trigonal ordered MoS₀.₅SeTe₀.₅ in P3m1, P3m1 ordering, 4% unlike pairs by r2SCAN+rVV10 (remark: doubtful: it includes the strain energy of another functional's geometry) => total energy minus that of the P3m1 configuration in which 8% of pairs are unlike 2.239 meV atom⁻¹